Computed values

We ran HSE06 on the complex formed by a Si substitutional on Zr and a C substitutional on O in monoclinic ZrO2 [P2_1/c, no. 14] (defect charge +1, S = 1/2, O position (4 × Zr, d_avg = 2.21 Å), ~C1 point symmetry) (remark: this charge is never the stable one) and found that its net spin on all the C atoms is 0.73 electrons, its net spin on all the O atoms is 0.21 electrons, its net spin on all the Si atoms is 0.03 electrons and its net spin on all the Zr atoms is 0.04 electrons.
We ran HSE06 on the complex formed by a P substitutional on C and a Mg substitutional on Si in 4H-SiC [P6_3mc, no. 186] (4H, charge +2, S = 3/2, quasi-cubic C and Si sites, approx. C_3v symmetry) and found that its net spin on all the C atoms is 2.47 electrons, its net spin on all the Mg atoms is 0.15 electrons, its net spin on all the P atoms is 0.21 electrons and its net spin on all the Si atoms is 0.16 electrons.
When the complex formed by a Ti substitutional on Hf and a C substitutional on O in monoclinic HfO2 [P2_1/c, no. 14] (defect charge -1, S = 1/2, O position (4 × Hf, d_avg = 2.20 Å), ~C1 point symmetry) is calculated with r2SCAN on HSE06 geometries (remark: this charge is never the stable one), the net spin on all the C atoms is 0.69 electrons, the net spin on all the Hf atoms is 0.11 electrons, the net spin on all the O atoms is 0.22 electrons and the net spin on all the Ti atoms is -0.02 electrons.
We ran HSE06 on a Na substitutional in cubic diamond (C) (charge -1, S = 1, approximately C2v symmetry) and found that its net spin on all the C atoms is 1.90 electrons and its net spin on all the Na atoms is 0.10 electrons.
When C on O's site next to W on Hf's site in HfZrO4 [Pc] (polar orthorhombic phase, Hf and Zr in alternate (001) planes, charge +1, spin 1/2, on the O site with 2 Hf and 1 Zr at a mean 2.11 Å, about C1 symmetry) is calculated with PBEsol on HSE06 geometries (remark: this charge is never the stable one), the net spin on all the C atoms is 0.48 electrons, the net spin on all the Hf atoms is 0.01 electrons, the net spin on all the O atoms is 0.34 electrons, the net spin on all the W atoms is 0.17 electrons and the net spin on all the Zr atoms is 0.01 electrons.
We ran DD-PBE0 on HSE06 geometries on C on Si's site next to Zr on Si's site in α-quartz SiO2 [P3221] (charge +1, spin 1/2, about C1 symmetry) and found that its net spin on all the C atoms is 0.00 electrons, its net spin on all the O atoms is 1.01 electrons, its net spin on all the Si atoms is -0.01 electrons and its net spin on all the Zr atoms is 0.00 electrons.